{"compound": "MgCdSSe", "space_group": "Pmm2", "method": "DFT (r2SCAN)", "E_form [eV atom⁻¹]": -1.16}